Computed values

1. Ta₂SrO₆(11-20) surface (space group P-31m, No. 162), 5.3 Å thick film: HISS EA 1.66 eV
2. α-CuAlBr4 (space group P-42c), (101) surface, 15.0 Å film: r²SCAN EA 2.94 eV
3. VRb₂Cl₃F(100) surface (space group Immm, No. 71), 10.5 Å thick film: r²SCAN (remark: not the ground state) EA 1.50 eV
4. SnSrS₂(110) surface (space group P2₁/m, No. 11), 8.8 Å thick film: HSE EA 2.51 eV
5. Zn₂CdMgTe₄(11-20) surface (space group R3m, No. 160), 4.4 Å thick film: GGA-PBEsol EA 3.15 eV
6. ScLuLa₂O₆(11-20) surface (space group P-6m2, No. 187), 5.6 Å thick film: HSE EA 1.32 eV
7. Zn₂Hg₂CdSe₅(11-20) surface (space group R3m, No. 160), 8.4 Å thick film: HISS EA 4.18 eV
8. YBiO4 (space group P2/c), (001) surface, 8.2 Å film: HISS EA 5.59 eV
9. ThCr2Si2-type Ru₂BaAs₂(101) surface, 3.9 Å thick film: GGA-PBEsol EA 4.27 eV
10. AgKCsSb(110) surface (space group Ama2, No. 40), 12.8 Å thick film: r2SCAN+D3(BJ) EA 2.65 eV
11. Ga₂MgGeN₄(100) surface (space group I-42m, No. 121), 9.2 Å thick film: r2SCAN+SOC EA 5.76 eV
12. SbTeCl (space group P3m1), sheet, 2 layers: rVV10 (remark: doubtful) EA 6.44 eV
13. AlMoN₂(11-20) surface (space group P3m1, No. 156), 6.0 Å thick film: r2SCAN+SOC EA 3.43 eV
14. BiNiO₄(110) surface (space group I4₁md, No. 109), 9.5 Å thick film: r²SCAN EA 6.55 eV
15. ZnMg₂O₃(010) surface (space group Ama2, No. 40), 11.9 Å thick film: r2SCAN+D3(BJ)-ATM EA 3.23 eV
16. NbNaK₂Se₄(001) surface (space group I-42m, No. 121), 10.9 Å thick film: MS2 EA 3.74 eV
17. aragonite CaCO₃(001) surface, 4.0 Å thick film: HSE EA 1.13 eV
18. SrSiO3 (space group Pna21), (010) surface, 5.6 Å film: optB86b-vdW EA 2.01 eV
19. SnGe₂(110) surface (space group Cmcm, No. 63), 8.2-Å-thick slab passivated with hydrogen: GGA-PBEsol EA 3.68 eV
20. Ga₂In₃PSb₄(100) surface (space group Imm2, No. 44), 8.8 Å thick film: GGA-PBEsol EA 4.06 eV
21. ZrCaO₃(11-20) surface (space group R3c, No. 161), 8.4 Å thick film: GGA-PBEsol EA 2.21 eV
22. SiGe(010) surface (space group Cm, No. 8), 3.9-Å-thick slab passivated with hydrogen: HSE06@PBE EA 2.59 eV
23. BiSb₃S₃Te₃ (space group Pm, No. 6), freestanding sheet, number of layers: 2: rVV10 (remark: doubtful) EA 4.84 eV
24. MgCaSbI, freestanding sheet: HLE17 EA 4.38 eV